With r2SCAN, we obtain for tellurium-doped Hf₀.₅Zr₀.₅O₂ in the polar Pca2_1 phase, Te on 6.25% of cation sites (zero external stress, one special quasi-random Hf₁₅Zr₁₅Te₂O₆₄ cell, domain-wall-free switching with interchange of the spacer and polar layers) (remark: the same calculation in r2SCAN+rVV10 missed its lab check; another path to the same state is lower; real films switch at far lower fields) a forward intrinsic coercive field (maximum-slope estimate from the switching path) of 13.0 MV/cm and a homogeneous-switching coercive field from the path's steepest slope, backward of 12.1 MV/cm.

With r2SCAN, we obtain for an O interstitial complexed with a H interstitial (Oᵢ–Hᵢ) in zincblende SiGe (an ordered alloy, charge -1, Cs symmetry, local vibrational mode: the 2nd highest of 8, shared by the defect's O and H) a proportion of the vibrational mode's kinetic energy localised on the hydrogen of the defect of 0.64, a proportion of the vibrational mode's kinetic energy localised on the oxygen of the defect of 0.29, a squared amplitude of the normalized mass-weighted eigenvector on a Si atom 1.60 Å from the defect H of 0.06 and a displacement angle θ relative to ⟨100⟩ (defect H) of 26 °.

With rev-vdW-DF2, we obtain for Co(CO)(NO)(ads) → Co(CO)(ads) + NO(ads) on mixed-terminated (Al/Co) CoAl(110) (remark: this method puts whole depositions too far uphill) a reaction energy E_rxn, non-interacting separate adsorbates of 0.44 eV.

With r2SCAN, we obtain for an O atom (bonded to 1 In and 2 Ga; 3.11 Å from the defect) at an O vacancy holding one H (charge +1; as H on metal; the missing O was bonded to 3 In; nearest metals In at 1.9 Å, In at 2.2 Å, In at 2.3 Å, Ga at 2.9 Å and Ga at 3.5 Å) in amorphous InGaZnO₄ quenched at 3 K/ps (remark: such values missed their lab check; a learned potential made the glass) a C_Q(¹⁷O) of 5.11 MHz and a quadrupolar asymmetry of 0.48.

Calculations on the gas-phase dissociative electron attachment e⁻ + TaOCl → TaO + Cl⁻ with ωB97M-V//ωB97X-D3(BJ) (remark: not checked against measurements; a ground state's spin is unsure; spin-contaminated; lacks the spin-orbit correction) yield a 0 K thermochemical limit for the reaction of 0.87 eV.

Calculations on SnPd₂Lu (space group Fm3̄m, cubic) (crystal structure from r2SCAN) with LAK + Boltzmann transport with a constant relaxation time (remark: the same calculation in r2SCAN missed its lab check on Hall coefficients for a constant mean free path) yield an ordinary low-field Hall coefficient R_H at 295 K (negative for electrons) of 3.26 ×10⁻¹⁰ m³/C.

With LC-ωPBE-D3(BJ)/SMD//B3LYP-D4 with no outer waters, we obtain for the aqueous conversion of [Zr(OH)4(H2O)2] (distorted octahedral, singlet) to [Zr(OH)4(H2O)3] (capped octahedral, singlet) (balanced by liquid water) (remark: not checked against measurements) a standard Gibbs energy change (ΔG°, 25 °C) of 34.2 kJ/mol.

With transition-state theory on r²SCAN+rVV10, we obtain for a single Cu adatom on the Ru(0001) surface (remark: this method missed its lab check on barriers; the program warned about an electronic state; only a scale, as the barrier is under 3 kT) a single-path hopping rate in the most favorable direction at 250 °C of 1.2e+11 s⁻¹ and a single-path hopping rate in the most favorable direction at 400 °C of 2.3e+11 s⁻¹.

Calculations on one potassium atom on a free-standing graphene sheet with a single carbon vacancy (adsorption geometry, 71-atom sheet under periodic boundary conditions) with r²SCAN+rVV10 yield a work function on the side with the atom of 3.00 eV.

With r2SCAN, we obtain for the Σ5 (310)[001] symmetric tilt grain boundary in rutile TiO2 (remark: not checked against measurements; may depend on the cell's size) a grain boundary energy per unit area of 0.984 J m⁻² and an excess volume per unit area of 0.21 Å.

Calculations on RuCl(NH₂) → Ru(NH₂) + Cl (gas phase) with ωB97M-V//ωB97X-D3(BJ) (remark: not checked against measurements) yield a bond dissociation energy at 0 K of 4.04 eV.

Calculations on an O atom (bonded to 1 Ga and 3 Zn; 3.74 Å from the defect) at an O vacancy holding one H (charge +1; as H on metal; the missing O was bonded to 1 In, 1 Ga and 2 Zn; nearest metals Zn at 1.6 Å, In at 2.0 Å, Ga at 2.5 Å, Zn at 3.1 Å and Zn at 3.3 Å) in amorphous In-Ga-Zn oxide (In:Ga:Zn = 1:1:2) with r2SCAN (remark: not checked against measurements; a learned potential made the glass; includes a lasting rearrangement of the glass; without the cell's charged background, about 0.2 eV higher per unit of positive charge; with the core hole its sign may differ) yield an initial-state oxygen 1s core-electron binding energy minus its mean value in the film without defects of 0.37 eV and a ΔE_B(O 1s, initial state) with respect to the same site in the defect-free cell of 0.37 eV.

With RPBE//rev-vdW-DF2, we obtain for H₂(ads) → 2 H(ads) on Ir(111) with 9.7 preadsorbed O atoms per nm² (A = 1.03 nm²) (remark: not checked against measurements; the layer rearranges into a higher form than its reference, and a lower one may exist; the search may have missed a lower arrangement of the layer) a reaction energy E_rxn, non-interacting separate adsorbates of 0.24 eV.

With PBEsol+SOC + Landauer transport, we obtain for the Al-terminated θ-CuAl2(110) / CsCl-type IrAl(110) junction (written bottom/top, 5:8 surface unit cells matched, mismatch strain up to 0.1%, each crystal twisted by 22° from the previous one (close-packed rows)) (remark: the same calculation in r2SCAN missed its lab check on sharp joins of pure metals; an idealized interface; may not be converged; a lower structure may exist) a Sharvin-corrected specific resistance of 5.02 fΩ m², a mean electron reflection coefficient for incidence from the bottom CuAl₂ layer of 85.0 %, an average electron reflection probability on incidence from the upper IrAl of 54.0 % and a specific Landauer conductance (per unit area) of 0.1384 ×10¹⁵ S/m².

Calculations on a vacancy of Si next to interstitial H in diamond cubic Si (space group Fd-3m) (net spin 0 μB at charge +1 and 1 μB at charge 0) with r2SCAN (remark: such values missed their lab check) yield a relaxation energy in charge state +1, from the equilibrium geometry of charge state 0 of 0.12 eV, a Huang–Rhys S of the final charge state +1 after a vertical transition at the geometry of charge state 0 of 9.8, an accepting-mode phonon energy ħΩ for charge state +1, along the +1/0 configuration coordinate of 12 meV, a relaxation energy in charge state 0, from the equilibrium geometry of charge state +1 of 0.13 eV, a Huang–Rhys S of the final charge state 0 after a vertical transition at the geometry of charge state +1 of 11 and an accepting-mode phonon energy ħΩ for charge state 0, along the +1/0 configuration coordinate of 12 meV.

Calculations on gaseous BMe(AsH3) (name: (arsine)(methyl)boron) with r²SCAN-D4//ωB97X-D3(BJ) (remark: not checked against measurements; the ion is at best metastable) yield a vertical photodetachment energy of the anion of 0.81 eV.

Calculations on an isolated pair of neutral Br and Sn atoms (lowest electronic state found, relative to the separate atoms) with scalar-relativistic LDA (remark: not checked against measurements) yield an interaction energy at a separation of 0.7 Å of 863.6 eV, an interaction energy at a separation of 0.8 Å of 526.0 eV, an interaction energy at a separation of 0.9 Å of 321.1 eV, an interaction energy at a separation of 1 Å of 200.5 eV, an interaction energy at a separation of 1.1 Å of 128.6 eV and an interaction energy at a separation of 1.2 Å of 84.09 eV.

Calculations on the etch step (*O)3SiF + HF(g) + MeOH(g) → (*O)2SiF2 + *OH + CH3OH(g) (HF breaking the Si-O back bond, with MeOH as the proton's relay) on OH-terminated SiO₂(101) (α-cristobalite, single silanols, 4.9 OH nm⁻²) (in-plane cell area of 1.63 nm²) with transition-state theory on RPBE//r²SCAN+rVV10 (remark: r2SCAN+rVV10 missed its lab check on barriers; the products lie above the transition state) yield a decadic logarithm of the barrier-crossing rate constant in s⁻¹ from the adsorbed state at 25 °C of -22.5, a decadic logarithm of the barrier-crossing rate constant in s⁻¹ from the adsorbed state at 250 °C of -7.8 and a decadic logarithm of the barrier-crossing rate constant in s⁻¹ from the adsorbed state at 600 °C of 0.1.

Calculations on the gas-phase reaction AlMe2Cl → AlMe2 + Cl with r²SCAN-D4//PBE0-D3(BJ) (remark: not checked against measurements) yield an enthalpy of bond dissociation at 298 K of 505.4 kJ/mol.

With r²SCAN on HSE06 geometries, we obtain for a C monovacancy complexed with substitutional B on the C site (V_C–B_C) in 4H-SiC (4H polytype, charge 0, spin 1/2, on the quasi-cubic site of C and the quasi-cubic site of C, about C1 symmetry, nucleus: Si with 2 C at 1.87 Å and 1 B at 1.92 Å, 3.23 Å from the atom with the most spin) a site spin magnetisation (Voronoi-cell integration) of 0.116 electrons.

With DD-RSH-CAM, we obtain for a Ti interstitial (Tiᵢ) in hexagonal La₂O₃ (space group P3̄m1, trigonal) (remark: a lower state may be missing; less sure for a partly filled d or f shell; r2SCAN misplaces the host's 4f levels; the host's gap may be too wide; this method missed its lab check) a (4+/2+) CTL above the VBM of 3.76 eV, a (4+/2+) CTL below the CBM of 2.52 eV, a (2+/1+) CTL above the VBM of 4.91 eV and a (2+/1+) CTL below the CBM of 1.38 eV.

With r²SCAN-D4/SMD//B3LYP-D4, we obtain for the aqueous cleavage of the Si-N bond of SiH-NH at a corner of the cage Si4(NH)6, whose other corners bear H (a cluster model of silicon nitride) by acid hydrolysis with H3O⁺ (associative attack at 1 molar etchant, with 3 more water molecules included explicitly) (remark: this method missed its lab check; no saddle was found, so a constrained structure stands in for it) a ΔG_TS1 relative to the sum of the isolated reactants (Si–O bond making, T = 25 °C) of 0.3 kJ/mol.

Calculations on Co(CH₂CHCH₂)* on Si-terminated CoSi₂(111) precovered with 16.1 Si*/nm² (A = 1.12 nm²) with rev-vdW-DF2 yield a total net Bader charge summed over the adsorbate atoms of -0.33 e, a work function change upon adsorption, ΔΦ of -0.60 eV and a top harmonic vibrational frequency of the adsorbed species of 3109 cm-1.

With PBE0-D3(BJ)/SMD//B3LYP-D4, we obtain for aqueous-phase scission of the silicon–germanium bond in SiH(SiH₃)₂-GeH₃ (a molecular model for SiGe) by the HF₂⁻ ion (associative attack at 1 molar etchant, with 3 more water molecules included explicitly) (remark: this method missed its lab check; the change with temperature is unreliable; a lower path may exist; ωB97M-V's barriers for Ge and SiGe are far above those from measured etch rates) a log10 of the Eyring rate constant per bond (s⁻¹) at 80 °C and 1 M etchant of -6.5.

Calculations on an O vacancy near the interface of Al2O3 on GaN(0001) (1.1 Å into the amorphous Al2O3 from interface 2, the N face, (000-1), of GaN against Al2O3, at a site bonded to 3 Al) with HSE06 (remark: one site in one model; the defect moves or rebonds away from this site; this method missed its lab check) yield a +1/0 CTL relative to the GaN VBM of 1.43 eV, a trap depth below the GaN conduction band edge, +1/0 transition of 1.78 eV, an E_t − E_v (+1/0), a-Al₂O₃ of 2.75 eV and a depth of the (+1/0) defect level below the conduction band edge of amorphous Al₂O₃ of 2.69 eV.

Calculations on Ti-decorated Σ11 (113)[11̄0] STGB of FCC Cu (substituted for Cu, areal solute concentration 3.14 atoms/nm²) with r²SCAN + Landauer transport (remark: this method missed its lab check on pure metals' clean boundaries; may not be converged) yield an increase in resistance-area product over the clean boundary of 0.612 fΩ m², a Sharvin-corrected specific resistance of 0.677 fΩ m², an average electron reflection coefficient of 43.4 % and a specific Landauer conductance (per unit area) of 0.6413 ×10¹⁵ S/m².

With rev-vdW-DF2//r²SCAN+rVV10, we obtain for the reaction O-H* + Ru(tmm)(CO)3 → O-Ru(CO)3(tmm·H)* (Ru(tmm)(CO)3 = tricarbonyl(trimethylenemethane)ruthenium) on TiN(111) terminated by a full O overlayer where the next N plane would sit, with one H per three O (supercell area of 0.93 nm²) (remark: not checked against measurements) a ΔE, separated reactants → adsorbed products of -0.47 eV.

With scalar-relativistic ωB97M-V, we obtain for an isolated pair of neutral O and Fe atoms (lowest electronic state found, spin-unrestricted) (remark: unlike r2SCAN's) a difference between the numbers of majority- and minority-spin electrons at 0.45 Å of 0.00, a difference between the numbers of majority- and minority-spin electrons at 0.5 Å of 0.00, a difference between the numbers of majority- and minority-spin electrons at 0.7 Å of 0.00, a difference between the numbers of majority- and minority-spin electrons at 0.8 Å of 0.00 and a difference between the numbers of majority- and minority-spin electrons at 1.1 Å of 0.00.

With PBEsol, we obtain for a perovskite (BaTiO₃)_8 cell with Sc occupying 1 and Ta occupying 1 of the Ti positions (clamped single-domain crystal at 0 K, lowest-energy atomic arrangement found, optimized at zero stress, space group Cm, referred to pseudocubic axes a ≤ b ≤ c) (remark: the same calculation in r2SCAN+rVV10 missed its lab check; the cell is polar, so this may be a frozen ferroelectric's response) a min. principal dielectric constant (static) of 30.4, an intermediate principal static dielectric constant of 65.9 and a largest principal zero-frequency dielectric constant of 74.4.

With ωB97M-V/SMD//B3LYP-D4, we obtain for the wet-etch reaction in which aqueous HF₂⁻ breaks the Si-Si bond of silicon modeled as a Si(SiH₃)₂F-SiH₃ cluster (associative attack at 1 molar etchant, with 3 more water molecules included explicitly) (remark: this method missed its lab check; B3LYP-D4 and ωB97M-V disagree, so the saddle may be misplaced) a gas-phase electronic contribution to the activation free energy at 25 °C of -43.8 kJ/mol, a continuum solvation component of the Gibbs free energy barrier at 25 °C of 57.4 kJ/mol, a ΔZPE term of the free-energy barrier ΔG‡ at 25 °C of 2.5 kJ/mol, a thermal enthalpy contribution to ΔG‡ at 25 °C of -1.1 kJ/mol and an activation entropy term −TΔS‡ at 25 °C of 57.9 kJ/mol.

With PBE0-D3(BJ), we obtain for gaseous [LaCl3]2 a d_min(La-Cl), central atom to ligand of 2.559 Å, a largest La-Cl separation between central La and a ligand Cl of 2.799 Å, an intrinsic atomic orbital partial charge on the central lanthanum of 1.12 e, a q_Bader(La), central atom of 2.10 e and a separation of the two central atoms of 4.277 Å.

Calculations on the aqueous oxidation of the In-As bond of InCl2(H2O)-AsH2 (a cluster model of InAs) by Br2 (3 further explicit waters, etchant at 1 mol/L, an alternative to the lowest path found, multistep oxidation) with LC-ωPBE-D3(BJ)/SMD//B3LYP-D4 (remark: this method missed its lab check; rough, as a constrained structure stands in for a saddle; the vibrations don't confirm a saddle; the metal has fewer neighbors than in many solids, so may react far more easily than its film; the metal may hold too few waters; ωB97M-V's barriers on metals are below measured ones) yield a maximum Gibbs energy rise from the reactants or any minimum to a later transition state at 25 °C of 20.6 kJ/mol.